Simulation summary

[PBEsol on HSE06 geometries] ordered Hf0.5Zr0.5O2 (Pc, no. 7), La_Hf-H_i associate, polar orthorhombic phase, Hf and Zr in alternate (001) planes, charge -1, spin 1/2, about C1 symmetry, nucleus: Zr with 7 O at 2.03 to 2.30 Å, 3.53 Å from the atom with the most spin (remark: hardly checked against measurements for such a metal; this charge is never the stable one; much of the isotropic part may be the PAW potential's error; the isotropic part is numerically unsure by about 3 MHz; the orbital term is left out, and may be large; the isotropic part lacks core polarization): ⁹¹Zr Fermi contact term A_iso = -10.9 MHz
[ωB97M-V//ωB97X-D3(BJ)] reactant-side complex (gas-phase protolysis, BCl3 + CH3CH2OH → BCl2OCH2CH3 + HCl), singlet (remark: not checked against measurements): H_rel (298 K, separated reactants as zero) = -57.0 kJ/mol
[ωB97X-D3(BJ)] gas-phase abstraction Sc(acac)3 + H → Sc(CH3C(O)CHC(CH2)O)(acac)2 + H2, acac: acetylacetonate: Hirshfeld partial charge on the Sc atom of the first product = 0.53 e, r(H-H) for the newly formed bond in product 2 = 0.76 angstrom, Mayer bond order of the new H-H bond in the second product = 1.00
[BEEF-vdW on rev-vdW-DF2 geometries] bare tetragonal SrTiO3(001), SrO-ended, ordered monolayer of the alcohol C18H38O (R-OH → RO* + H*, R = octadecyl, H* on a surface anion), 3.3 molecules per nm², 1 per cell (remark: this kind of calculation missed its lab check; such changes were mostly too negative): work function shift ΔΦ on coating (vacuum-level step, excluding band bending) = 1.26 eV
[r2SCAN+rVV10] Si(100)-(2×1), with one I on each dimer atom, etch step (*Si)2(*SiI)SiI + H2O(g) + H2O(g) → (*Si)2(*SiI)Si(OH) + HI(g) + H2O(g) (H2O replacing I, with a second H2O as the proton's relay), 1.18 nm² cell (remark: not checked against measurements; includes the strain of a crowded layer): pre-reaction coadsorption energy of the two molecules (negative values indicate binding) = -0.63 eV, ΣE(isolated products) − ΣE(isolated reactants) = -0.10 eV
[LAK on r2SCAN geometries] non-crystalline In2O3, In atom (bonded to 6 O at 2.08 to 2.38 Å), defect-free, quenched sample 6 (remark: such values missed their lab check, which had only other elements; a learned potential made the glass): quadrupole coupling constant C_Q of ¹¹⁵In = -248 MHz
[r2SCAN+rVV10] OH-terminated α-cristobalite SiO2(101) with 4.9 single Si-OH groups per nm², band of the O-H stretch of hydrogen-bonded OH bonded to Si (the lower in wavenumber of 2 such; one mode per cell) at the reacting site after the step O-Hf(C5H5)(NMe2)2* → O-HfH(C5H5)(NMe2)* + MeN=CH2 (earlier: HfCp(NMe2)3 binds at O-H and loses NMe2 as HNMe2), 1.6 nm² cell (remark: the product may have lower forms): ⟨d⟩ of the stretching bonds = 0.975 angstrom, Cartesian spring constant between the bonded atoms along the internuclear axis = 42.1 eV/Å², hydrogen-bond length from H to H = 1.66 Å
[r2SCAN on HSE06 geometries] monoclinic hafnium(IV) oxide, La_Hf-W_Hf associate, charge 0, spin 1/2, about C1 symmetry, nucleus: Hf with 7 O at 2.04 to 2.22 Å, 3.38 Å from the atom with the most spin: integrated spin magnetization in the atom's Voronoi volume = 0.008 electrons
[r2SCAN+rVV10] polar orthorhombic Hf0.5Zr0.5O2 (space group Pca2_1) with 3.12% of the cations replaced by Sr and 3.12% by W, stress-free, one quasi-random Hf15Zr15SrWO64 cell, single domain, axis 1 the long one and 3 along the polarization as counted from fluorite (remark: not checked against measurements): piezoelectric modulus e33 = -1.69 C m⁻², piezoelectric modulus e31 = -2.17 C m⁻², piezoelectric modulus e32 = -1.75 C m⁻², piezoelectric modulus e15 = -0.30 C m⁻², piezoelectric modulus e24 = 0.69 C m⁻²
[r2SCAN] Si dangling bond (backed by three C) with added O near the interface of nitrided SiO2 on the polar faces of 4H-SiC, 0.7 Å into the 4H-SiC from interface 1, the Si face, (0001), of 4H-SiC against nitrided SiO2 (remark: one site in one model; the site was built around H, so may be tight; a lower structure may be missing; not checked against measurements): binding energy of O relative to a free O atom (positive if bound), charge state 0 before and after binding = 5.08 eV
[DD-r2SCAN] monoclinic gallium sesquioxide, Mo_Ga defect, on the Ga site with 6 O neighbours at a mean 2.00 Å, net spin 2 μB at charge +1 and 3 μB at charge 0 (remark: the host also self-traps holes; such barriers missed their lab check, and real ones can be far lower): Marcus barrier for hole capture in charge state 0 = 1.57 eV
[detailed balance with unit sticking on optB88-vdW//rev-vdW-DF2] AlH2(EtCp) adsorbed on Al-terminated Ni2Al3(10-11) (remark: the same calculation in rev-vdW-DF2 missed its lab check on binding energies; an adsorbate's ring lies on the surface, and has nearly left its metal): base-10 logarithm of the desorption rate constant in s⁻¹ at 200 °C = -5.7, base-10 logarithm of the desorption rate constant in s⁻¹ at 300 °C = -1.1, base-10 logarithm of the desorption rate constant in s⁻¹ at 400 °C = 2.1
[rev-vdW-DF2 on r2SCAN+rVV10 geometries] glassy Nb2O5, one Kr atom, at one cell's bottleneck, in a ring of 6 Nb and 6 O atoms, centred 2.06 Å from the nearest atom of the undisturbed glass, closest contact Kr to O 2.77 Å (remark: not checked against measurements; a learned potential made the glass; bonds of the glass change): ETS − E_gas for permeation (TS: highest point of the easiest path through the glass, gas: free-gas reference state) = 1.43 eV, migration energy Em (deepest site to the peak of the lowest-barrier path across the glass) = 1.67 eV
[r2SCAN] trigonal ditantalum carbide (Ta2C) (P-3m1, no. 164), Au_C defect (remark: not checked against measurements): heat of solution of gold (references: bulk Au, diamond-phase carbon) = 8.43 eV
[PBEsol ΔSCF on r2SCAN+rVV10 geometries] uncovered (111) face of aluminum, C atom (in C3NiO3; bonded to O and Ni; one of 3 alike) of the adsorbed product of the step Ni(CO)4 → Ni(CO)3* + CO*, coverage 0.91 per nm² (remark: its lab check passed, but had no case like this; the product may have lower forms): C 1s BE (vs. EF, one-point calibration to experiment) = 286.50 eV
[transition-state theory on rev-vdW-DF2//r2SCAN+rVV10] MgCl2(10-14) facet, ligand transfer Cl* + SiI(CH3)3 → I* + SiCl(CH3)3, which hands I to a top Mg atom (originally bonded to 5 Cl), 1.56 nm² cell (remark: r2SCAN+rVV10 missed its lab check on barriers): lg(k/s⁻¹) at 150 °C, reactant already adsorbed = -1.0, lg(k/s⁻¹) at 250 °C, reactant already adsorbed = 1.6, lg(k/s⁻¹) at 350 °C, reactant already adsorbed = 3.3
[r2SCAN with semicore states] amorphous indium gallium zinc oxide with an atomic ratio of In:Ga:Zn = 2:3:1, O atom (bonded to 1 In and 2 Ga at 1.80 to 2.15 Å), defect-free, quenched sample 3 (remark: such values missed their lab check; a learned potential made the glass): C_Q(¹⁷O) = 4.09 MHz
[HISS] baddeleyite (zirconium(IV) oxide), Bi_Zr defect, net spin 1 μB at charge 0 and 0 μB at charge -1 (remark: one charge is never the lowest (negative U); such barriers missed their lab check, and real ones can be far lower): classical barrier for electron capture at charge state 0 (configuration-coordinate diagram) = 1.68 eV, Marcus barrier for electron capture in charge state 0 = 1.90 eV
[HSE06] wurtzite aluminium nitride, Sc_Al-N_i associate, charge 0, spin 1/2, about Cs symmetry, nucleus: N with 1 N at 1.34 Å, 2 Al at 1.81 to 2.03 Å and 1 Sc at 2.08 Å, part of the defect and with the most spin, mean of 2 alike: spin-up minus spin-down p occupation in the atom's PAW sphere = 0.276 electrons
[RPBE on r2SCAN geometries] cubic nickel disilicide (NiSi2) (Fm-3m, no. 225), Mn_Si defect, rich limits set by the pure elements or spontaneous vacancies, ignoring other compounds (remark: not checked against measurements): Mn impurity formation energy in the Ni-rich limit, referenced to bulk Mn = -0.64 eV, Mn impurity formation energy in the Si-rich limit, referenced to bulk Mn = -0.17 eV
[r2SCAN+rVV10] amorphous Si2N2O with 1.7 NH2, 3.4 OH and 3.4 NH per nm², surface N atom (bonded to 2 H and Si, and to Hf of the adsorbate; level with the adsorbate-free surface's top heavy atom; one of 2 alike) beside intact adsorbed HfBr4, coverage 0.85 per nm² (remark: one small patch, and a learned potential made the glass; the surface is metastable, as it has a lower form): N–H bond length = 1.02 angstrom, N–Si bond length = 1.77 angstrom, d(N–Hf_ads) = 2.47 angstrom
[r2SCAN+rVV10] Zn_3 cluster on monolayer MoSe2, lowest flat-lying form: r_min(Zn-Zn) within the cluster = 2.63 angstrom, shortest bond length to surface Se = 3.01 angstrom, cluster net charge from Bader analysis = 0.29 e, ms of the cluster (Hirshfeld, net) = 0.0 Bohr magnetons, cluster adhesion energy referenced to the unrelaxed gas-phase cluster in its supported shape (positive means bound) = 0.95 eV
[r2SCAN+rVV10] Zn_1 on monolayer WS2 (remark: this method missed its lab check on barriers): hopping diffusion barrier E_hop along the lowest-barrier direction = 0.015 eV
[r2SCAN-D4/SMD//B3LYP-D4] the aqueous cleavage of the Hf-O bond of Hf(OH)3-OHf(OH)3 (a cluster model of HfO2) by F⁻, 3 further explicit waters, etchant at 1 mol/L, a path on which the metal first binds the new group (remark: this method missed its lab check; the change with temperature is unreliable; the metal has fewer neighbors than in many solids, so may react far more easily than its film; the metal may hold too few waters; ωB97M-V's barriers on metals are below measured ones; forms with a further bridge, which can be much lower, were left out): log10 of the Eyring rate constant per bond (s⁻¹) at 80 °C and 1 M etchant = 4.8
[rev-vdW-DF2] clean Cu(100) single-crystal surface, ordered monolayer of the thiol C11H25NS (R-SH → RS* + ½ H2, R = 11-aminoundecyl), 3.94 molecules per nm², 1 per cell (remark: this kind of calculation missed its lab check; without the metal adatoms that real thiolates bind; such changes were mostly too negative): work function change upon coating = -2.58 eV
[DD-PBE0 on HSE06 geometries] hexagonal gallium mononitride, Mn_Ga-O_N associate, charge 0, spin 5/2, about Cs symmetry, nucleus: Ga with 4 N at 1.91 to 1.96 Å, 3.16 Å from the atom with the most spin, mean of 2 alike (remark: the isotropic part lacks core polarization): ⁶⁹Ga isotropic hyperfine coupling = 7.91 MHz, axial hyperfine coupling constant b of ⁶⁹Ga (with A∥ = a + 2b) = 0.63 MHz
[PBEsol on r2SCAN geometries] an extra Ag atom in hydrogenated amorphous carbon (a-C:H) with 36% H, charge +1, mean over cells (remark: not checked against measurements; the glass is a bond-switching model): migration energy barrier to a distance of 10 Å, referenced to the lowest site = 1.51 eV
[PBE0-D3(BJ)//ωB97X-D3(BJ)] gas-phase abstraction MoH2(EtCp)2 + CH3 → MoH2(cyclo[C(CHCH3)CHCHCHCH])(EtCp) + CH4 (remark: the same calculation in ωB97M-V missed its lab check on transition metals' reaction enthalpies): ΔH_rxn at 298 K = -70.5 kJ/mol
[r2SCAN] polar o-HfO2 with 6.25% of the cations replaced by Sn, (001) film at +2% biaxial strain, one quasi-random Hf30Sn2O64 cell, uniform polarization reversal with the polar and spacer layers swapping roles (remark: not checked against measurements): polarization switching barrier = 5.2 meV per formula unit, energy offset of the reversed-polarization state from the starting state, without dopant migration = 0.0 meV per formula unit, Ps along c (ΔP/2) = 39.6 μC cm⁻²
[r2SCAN with HSE06 band edges] cubic ordered ZnSe0.25S0.75 (P-43m, no. 215), Cl_Se defect, an ordered alloy, in the growth that favours it most, with chemical potentials relative to the elements of -2.07 eV for Cl and -1.7 eV for Se (remark: not checked against measurements): formation energy in the +1 charge state with the Fermi level at the valence band maximum = -1.32 eV, formation energy in the -1 charge state with the Fermi level at the valence band maximum = 4.84 eV, E_form (EF at midgap) = 0.19 eV
[r2SCAN] gallium(III) antimonide-I, O_Sb defect, charge +1, C3v symmetry, local vibrational mode: the 2nd highest of 3: change in harmonic vibrational frequency upon ¹⁸O labeling of the ¹⁶O atom of the defect = -9.6 cm-1
[r2SCAN with semicore states] amorphous In-Ga-O with In:Ga = 1:5, O atom (bonded to 3 Ga at 1.86 to 2.18 Å), defect-free, quenched sample 3 (remark: such values missed their lab check; a learned potential made the glass): C_Q(¹⁷O) = 5.69 MHz